Simulation summary

vdW-DF2 predicts that Si(CH3)3Cl(ads) on clean Mo(110) (molecularly adsorbed at 0.89 per nm²) (remark: at best metastable, as a reacted form is lower in r2SCAN+rVV10) has a length of the shortest adsorbate-to-surface Cl-Mo bond of 2.91 Å.